We ran MACE-MPA-0 (machine-learned potential) on Co3 Cr2 Ta6 V1 (No. 71) and found that its compression modulus is 237 GPa.